First-principles data

single F-for-O substitution in amorphous-phase InGaZnO4, at an O site originally bonded to Ga at 1.82 Å, In at 2.10 Å, In at 2.11 Å; DFT (r2SCAN) (remark: a learned potential made the glass; not checked against measurements; one site in one model); reaction energy of filling the O vacancy (negative if favourable) (from ½F2, charge 0 when empty and +1 when filled, Fermi level at the conduction band minimum) -5.09 eV; reaction energy of filling the O vacancy (negative if favourable) (from ½F2, charge +2 when empty and +1 when filled, Fermi level at the conduction band minimum) -4.84 eV